Simulation summary

Ca4IrGa12 (space group Im-3m), (321) surface / r2SCAN / surface energy: 0.83 J m-2